Simulation summary

When 6H-SrMnO3 [P63/mmc] is calculated with r2SCAN+U, the volume is 11.4 Å³/atom.

When the (1 0 0) face of Ta8C7 [Fm-3m] (sites: 1) is calculated with RPA, on RPBE's structures, the RPA adsorption energy of O is -1.47 eV.

When ordered Ta2SiTe2.5S1.5 [P1] is calculated with r2SCAN+rVV10, the energy per unit area required to peel a layer from the bulk is 19.7 meV/Å².

We ran r2SCAN meta-GGA on CsAlO4Te [Cmc21] and found that its crystal density is 4.49 g/cc, its decomposition energy (negative if stable) is 20 meV per atom and its cohesive energy per atom is 4.66 eV atom⁻¹.

We ran r2SCANh on MnSb2O6 [P-31m] and found that its ΔHf is -1.68 eV atom⁻¹.

When GdZn7Ni12O31F [Cm] is calculated with r2SCAN+U, the bulk modulus B0 is 163 GPa.

When Mg2GeTe2Se2 [C2] is calculated with r2SCAN+rVV10, the crystal density is 4.32 g/cc, the decomposition energy (negative if stable) is 139 meV per atom and the cohesive energy per atom is 3.30 eV atom⁻¹.

When NbSCl [P63mc] is calculated with the study of doping limits (r2SCAN+rVV10, against HSE06's band edges), the p-type dopability limit above the valence band edge is -0.44 eV and the n-type doping limit (E_CBM − EF) is 0.56 eV.

We ran HSE06 hybrid DFT on clinopyroxene MnGeO3 and found that its magnetization M is 0.00 μB per atom.

When the (1 0 0) face of MnO [I-4m2] (on: cation) is calculated with r2SCAN meta-GGA, the E_ads(CO) on a metal or metalloid ion is -0.69 eV, the E_ads(H2O) on a metal or metalloid ion is -1.27 eV and the E_ads(CO) − E_ads(H2O) on a metal or metalloid ion is 0.59 eV.

We ran r2SCAN meta-GGA on Al3Pm8N6 [P-3m1] (remark: 4f moments left out) and found that its magnetization M is 0.00 μB per atom.

When Pt2BiSb [P-6m2] is calculated with r2SCAN+rVV10, the shear modulus G is 32 GPa and the elastic modulus is 88 GPa.

When La3ZnAlSeS6 [P21] is calculated with G0W0 from r2SCAN, the calculated electronic energy gap Eg in the G0W0 approximation is 3.63 eV.

When Ti7PdSi16O48 [P2] is calculated with r2SCANh, the volume is 11.5 Å³/atom.

When TaFe2Cu3 [P6/mmm] is calculated with DFT (PBEsol), the shear modulus G is 53 GPa and the elastic modulus is 145 GPa.

We ran r2SCAN meta-GGA on KHf4Nb2N9 [Cmcm] and found that its crystal density is 7.05 g/cc, its decomposition energy (negative if stable) is 30 meV per atom and its cohesive energy per atom is 6.63 eV atom⁻¹.